{"compound": "HfZrO4", "space_group": "Pc", "system": "W on Hf's site next to a vacancy of Zr, polar orthorhombic phase, Hf and Zr in alternate (001) planes, charge -1, spin 1/2, about C1 symmetry, nucleus: O with 1 Hf at 2.12 Å, 1 Zr at 2.13 Å and 1 O at 2.22 Å, with the most spin", "method": "HSE06 hybrid DFT", "remark": "this charge is never the stable one", "isotropic hyperfine parameter a for ¹⁷O [MHz]": -46.3, "A_dip(¹⁷O) (A∥ = A_iso + 2A_dip) [MHz]": -124, "C_Q(¹⁷O) [MHz]": -13.7, "EFG asymmetry parameter η": 0.29, "local spin population from Voronoi analysis [electrons]": 0.819, "s contribution to the site's PAW-sphere spin magnetisation [electrons]": 0.012}
{"compound": "anatase TiO₂", "space_group": "I4₁/amd", "system": "N_{O}–N_{O} center, charge +1, spin 1/2, about Cs symmetry, nucleus: O with 3 Ti at 1.92 to 1.99 Å, 2.9 Å from the atom with the most spin, mean of 2 alike", "method": "PBEsol on HSE06 geometries", "remark": "this charge is never the stable one", "isotropic hyperfine parameter a for ¹⁷O [MHz]": -1.23, "A_dip(¹⁷O) (A∥ = A_iso + 2A_dip) [MHz]": -2.37, "C_Q(¹⁷O) [MHz]": -0.74, "local spin population from Voronoi analysis [electrons]": 0.020}
{"compound": "periclase (MgO)", "system": "Sc_{Mg}–Sc_{Mg} center, charge +1, spin 1/2, about D2h symmetry, nucleus: O with 4 Mg at 2.06 to 2.16 Å and 2 Sc at 2.15 to 2.16 Å, 2.15 Å from the atom with the most spin, mean of 2 alike", "method": "HSE06 hybrid DFT", "isotropic hyperfine parameter a for ¹⁷O [MHz]": 3.92, "A_dip(¹⁷O) (A∥ = A_iso + 2A_dip) [MHz]": -4.28, "local spin population from Voronoi analysis [electrons]": 0.047, "s contribution to the site's PAW-sphere spin magnetisation [electrons]": -0.001, "N_p↑ − N_p↓ in the atom's PAW sphere [electrons]": 0.001}
{"compound": "ZnGaInO₄", "space_group": "P2/m", "system": "Co_{Ga} center, Ga and Zn ordered in rows, charge -1, spin 3/2, about Cs symmetry, nucleus: O with 2 Zn at 1.94 Å, 1 Co at 2.00 Å and 1 Ga at 2.01 Å, 2.0 Å from the atom with the most spin", "method": "r²SCAN on HSE06 geometries", "remark": "in a test radical the isotropic part was over 25% off the all-electron value", "isotropic hyperfine parameter a for ¹⁷O [MHz]": -15.2, "A_dip(¹⁷O) (A∥ = A_iso + 2A_dip) [MHz]": -2.90}
{"compound": "rutile SnO₂", "system": "Cr_{Sn} center, charge 0, spin 1, about D2h symmetry, nucleus: O with 3 Sn at 2.05 to 2.07 Å, 3.8 Å from the atom with the most spin, mean of 4 alike", "method": "r²SCAN on HSE06 geometries", "remark": "in a test radical the isotropic part was over 25% off the all-electron value", "isotropic hyperfine parameter a for ¹⁷O [MHz]": -2.78, "A_dip(¹⁷O) (A∥ = A_iso + 2A_dip) [MHz]": -0.37}
{"compound": "α-Al2O3", "space_group": "R-3c", "system": "Ge on Al's site next to Zr on Al's site, charge -1, spin 1/2, about C3 symmetry, nucleus: O with 4 Al at 1.86 to 1.98 Å, 3.03 Å from the atom with the most spin, mean of 3 alike", "method": "PBEsol on HSE06 geometries", "isotropic hyperfine parameter a for ¹⁷O [MHz]": -20.1, "A_dip(¹⁷O) (A∥ = A_iso + 2A_dip) [MHz]": -2.07, "C_Q(¹⁷O) [MHz]": 2.09, "local spin population from Voronoi analysis [electrons]": 0.027}
{"compound": "hexagonal La2O3", "space_group": "P-3m1", "system": "Ge on La's site next to interstitial H, charge +1, spin 1/2, about Cs symmetry, nucleus: O with 1 H at 0.98 Å and 5 La at 2.58 to 2.85 Å, 3.28 Å from the atom with the most spin", "method": "r²SCAN on HSE06 geometries", "remark": "this charge is never the stable one; in a test radical the isotropic part was over 25% off the all-electron value", "isotropic hyperfine parameter a for ¹⁷O [MHz]": -15.1, "A_dip(¹⁷O) (A∥ = A_iso + 2A_dip) [MHz]": -3.89}
{"compound": "HfO₂", "space_group": "Pca2₁", "system": "Si_{Hf}–Oᵢ center, charge +1, spin 1/2, about C1 symmetry, nucleus: O with 1 O at 1.31 Å and 2 Hf at 2.25 to 2.26 Å, 1.31 Å from the atom with the most spin", "method": "DD-PBE0 on HSE06 geometries", "remark": "the electron may be partly the host's own", "isotropic hyperfine parameter a for ¹⁷O [MHz]": -22.8, "A_dip(¹⁷O) (A∥ = A_iso + 2A_dip) [MHz]": -53.7, "C_Q(¹⁷O) [MHz]": -15.3, "local spin population from Voronoi analysis [electrons]": 0.292}
{"compound": "HfSiO4", "space_group": "I41/amd", "system": "La on Hf's site next to a vacancy of O, charge +2, spin 1/2, about C1 symmetry, nucleus: O with 1 Si at 1.60 Å, 1 Hf at 2.13 Å and 1 La at 2.43 Å, 2.41 Å from the atom with the most spin", "method": "DD-PBE0 on HSE06 geometries", "remark": "the defect's images may have set the spin's place", "isotropic hyperfine parameter a for ¹⁷O [MHz]": -5.66, "A_dip(¹⁷O) (A∥ = A_iso + 2A_dip) [MHz]": -15.9, "C_Q(¹⁷O) [MHz]": 3.57, "local spin population from Voronoi analysis [electrons]": 0.087}
{"compound": "β-Ga2O3", "space_group": "C2/m, no. 12", "system": "substitutional Tc impurity at the Ga site, charge +1, spin 3/2, on the Ga site with 6 O at a mean 2.00 Å, about Cs symmetry, nucleus: O with 2 Ga at 1.86 to 1.99 Å and 1 Tc at 1.97 Å, 1.97 Å from the atom with the most spin, mean of 2 alike", "method": "DD-PBE0 on HSE06 geometries", "isotropic hyperfine parameter a for ¹⁷O [MHz]": -1.86, "A_dip(¹⁷O) (A∥ = A_iso + 2A_dip) [MHz]": -3.42, "C_Q(¹⁷O) [MHz]": 4.98, "local spin population from Voronoi analysis [electrons]": 0.103}
{"compound": "α-quartz SiO₂", "space_group": "P3₂21", "system": "Mg_{Si}–Naᵢ center, charge 0, spin 1/2, about C1 symmetry, nucleus: O with 2 Si at 1.62 Å, 2.6 Å from the atom with the most spin", "method": "PBEsol on HSE06 geometries", "isotropic hyperfine parameter a for ¹⁷O [MHz]": -7.53, "A_dip(¹⁷O) (A∥ = A_iso + 2A_dip) [MHz]": -8.24, "C_Q(¹⁷O) [MHz]": -4.82, "local spin population from Voronoi analysis [electrons]": 0.049}
{"compound": "cubic Y₂O₃", "system": "Al_{Y}–Oᵢ center, charge +1, spin 1/2, on the Y site with 6 O at a mean 2.28 Å, about C1 symmetry, nucleus: O with 4 Y at 2.23 to 2.33 Å, 2.78 Å from the atom with the most spin", "method": "HSE06 hybrid DFT", "remark": "this charge is never the stable one", "isotropic hyperfine parameter a for ¹⁷O [MHz]": -6.41, "A_dip(¹⁷O) (A∥ = A_iso + 2A_dip) [MHz]": -6.73, "C_Q(¹⁷O) [MHz]": 0.61, "EFG asymmetry parameter η": 0.67, "local spin population from Voronoi analysis [electrons]": 0.036, "s contribution to the site's PAW-sphere spin magnetisation [electrons]": 0.001}